DFT results

monoclinic Nb<sub>6</sub>Co<sub>5</sub>Rh (C2/m); MACE-MPA-0 (machine-learned potential) (remark: doubtful: the cell and its end members may not have kept one structure); mixing enthalpy with respect to P2/m NbRh and P2/m NbCo: 8.868 meV per atom
monoclinic Rh<sub>2</sub>P<sub>2</sub>SeS (P2<sub>1</sub>); HSE03 (remark: doubtful: it includes the strain energy of another functional's geometry); mixing enthalpy with respect to P213 RhPSe and P213 RhPS: 14.67 meV per atom
tetragonal NbRh<sub>5</sub>Si (P4/mmm), neutral Si on the Rh site (11-fold site), 28-atom supercell; r²SCAN; density of electronic states g(E) within roughly 0.4 eV on either side of the Fermi level: 0.615 states/eV per atom
orthorhombic Au<sub>2</sub>Ag (Pnma), neutral Ag on the Au site (site 2 of 2), 24-atom supercell; LDA; density of electronic states g(E) within roughly 0.4 eV on either side of the Fermi level: 0.267 states/eV per atom
triclinic CuZn<sub>2</sub>WO<sub>6</sub> (P1), neutral O vacancy defect (site 5 of 6), 30-atom supercell; PBEsol+DMFT; largest paramagnetic-state d-shell local moment at long times: 0.877 Bohr magnetons; largest instantaneous d-shell moment m<sub>inst</sub>: 0.959 Bohr magnetons
orthorhombic Hf<sub>3</sub>Ni<sub>4</sub>Si<sub>4</sub> (Immm), Zr replacing Hf (6-fold site), 1 out of 9; GGA-PBEsol; density of electronic states g(E) within roughly 0.4 eV on either side of the Fermi level: 0.376 states/eV per atom
monoclinic Ni<sub>2</sub>AuAgSn<sub>4</sub> (C2/m); optB88-vdW; density of electronic states g(E) within roughly 0.4 eV on either side of the Fermi level: 0.465 states/eV per atom
tetragonal Ca<sub>2</sub>Ni<sub>4</sub>ZnP<sub>3</sub> (P-4m2), neutral P vacancy defect (5-fold site), 30-atom cell, chemical potentials of the pure elements; PET-OMAD-S (machine-learned potential); energy of formation: 3.34 eV
Ti5Nb (Amm2), (110) surface, 7.8 Å film; HSE; density of electronic states g(E) within roughly 0.2 eV on either side of the Fermi level: 0.688 states/eV per atom
tetragonal Ti<sub>5</sub>Co<sub>3</sub>Al<sub>2</sub> (P4/mmm); PET-OMat-S (machine-learned potential) (remark: without LO-TO splitting); ω<sub>max</sub>(Γ): 306 cm⁻¹
rhombohedral ZnInPS (R3m); vdW-DF2; directionally averaged hole effective mass (harmonic mean): 0.186 m₀
Ta<sub>4</sub>AlC<sub>3</sub> MAX phase, Pb replacing Al, 12.5% Pb doping; GGA-PBEsol; density of electronic states g(E) within roughly 0.4 eV on either side of the Fermi level: 0.318 states/eV per atom
Rh5Pt3 (P4/mmm), (110) surface, 9.6 Å film; HSEsol; WF: 5.57 eV
tetragonal Cd<sub>2</sub>Hg<sub>2</sub>ZnS<sub>5</sub> (I-4m2); GGA-PBEsol; Debye temperature (elastic): 208.6 K
hexagonal Nb<sub>4</sub>AgSnC<sub>2</sub> (P-6m2), neutral Sn self-interstitial, 32-atom supercell; r2SCAN+D3(BJ); density of electronic states g(E) within roughly 0.4 eV on either side of the Fermi level: 0.434 states/eV per atom
NbSiSe (P4/nmm), As substituting for Si, 1 in 8; rev-vdW-DF2 (remark: doubtful: it includes the strain energy of another functional's geometry); substitution energy E<sub>sub</sub>: 0.84 eV
Ta2MnFe (Fm-3m); GGA-PBEsol; second-order elastic constant C<sub>12</sub>: 178.8 GPa; second-order elastic constant C<sub>44</sub>: 84.71 GPa; maximum local spin moment: 0.900 Bohr magnetons; VRH Poisson's ratio: 0.335; longitudinal sound speed in the polycrystalline material: 5.148 km s⁻¹; transverse elastic wave velocity in the polycrystal: 2.566 km s⁻¹
TiSn3S8 (P3m1), As substituting for S (site 6 of 8), 1 in 24; HSE06+D3(BJ) (remark: doubtful: the k-mesh, or the interpolation on it, may be too coarse); computed widest DOS gap near the Fermi level E<sub>F</sub>: 0.879 eV; total spin moment per cell: 0.000 Bohr magnetons; maximum local spin moment: 0.000 Bohr magnetons
δ-Al<sub>3</sub>Ni<sub>2</sub>, (11-20) slab, thickness t = 6.0 Å; r²SCAN; surface formation energy: 1.87 J/m²
orthorhombic ScZr<sub>2</sub>Bi (Cmcm), (110) slab, thickness t = 8.3 Å; LDA (remark: doubtful: it includes the strain energy of another functional's geometry); surface formation energy: 1.79 J/m²
D022 NbPd<sub>3</sub> (I4/mmm), Cd replacing Nb, 20% Cd doping; r2SCAN+SOC; density of electronic states g(E) within roughly 0.4 eV on either side of the Fermi level: 0.502 states/eV per atom
tetragonal YCoRhB<sub>2</sub>C (I-4m2); RPA@r2SCAN; mixing enthalpy with respect to I4/mmm YRh<sub>2</sub>B<sub>2</sub>C and I4/mmm YCo<sub>2</sub>B<sub>2</sub>C: -2.861 meV per atom
MoN (P3m1); HISS; density of electronic states g(E) within roughly 0.4 eV on either side of the Fermi level: 0.442 states/eV per atom
tetragonal InGa<sub>2</sub>Sn (P4/nmm); r2SCAN-L (remark: doubtful: it includes the strain energy of another functional's geometry); formation energy per atom: 0.15 eV per atom
triclinic In<sub>3</sub>TiGa<sub>5</sub>Sb<sub>9</sub> (P1), near pair; r2SCAN+D3(BJ); total spin moment per cell: 2 Bohr magnetons; maximum local spin moment: 0.984 Bohr magnetons
monoclinic Cs<sub>2</sub>AcLaS<sub>4</sub> (P2/m), neutral Cs vacancy defect (site 1 of 2), 32-atom supercell; r²SCAN; computed widest DOS gap near the Fermi level E<sub>F</sub>: 2.990 eV; computed HOMO-LUMO gap: 0.000 eV
orthorhombic Y<sub>6</sub>Zn<sub>5</sub>Al (Cmmm), neutral Al on the Y site (next to 1 Al and 7 Zn), 36-atom supercell; r2SCAN+SOC; density of electronic states g(E) within roughly 0.4 eV on either side of the Fermi level: 0.671 states/eV per atom
monoclinic Ga<sub>2</sub>Al<sub>2</sub>PSbAs<sub>2</sub> (Pm); WC; mixing enthalpy with respect to Pmm2 Ga<sub>2</sub>Al<sub>2</sub>PAs<sub>3</sub> and Pmm2 Ga<sub>2</sub>Al<sub>2</sub>PSb<sub>3</sub>: 15.47 meV per atom
chalcopyrite CuGaS<sub>2</sub>, Se replacing S, 1 out of 16; r²SCAN; a: 5.339 Å; c-axis lattice parameter: 10.54 Å; mean dopant-site bond length (CN = 4): 2.405 Å; volumetric strain based on volume per atom: 1.045 %
orthorhombic La<sub>2</sub>NTe (Cccm), neutral N self-interstitial, 32-atom supercell; optPBE-vdW; density of electronic states g(E) within roughly 0.4 eV on either side of the Fermi level: 0.428 states/eV per atom
YMnPdSi<sub>2</sub>, slab model of the (100) surface, approx. thickness 8 Å, Fe instead of the outermost Mn; HSE (remark: doubtful); WF: 4.05 eV
tetragonal Ta<sub>8</sub>Ag (I4/mmm), In replacing Ag, 1 out of 5; N12; density of electronic states g(E) within roughly 0.4 eV on either side of the Fermi level: 0.953 states/eV per atom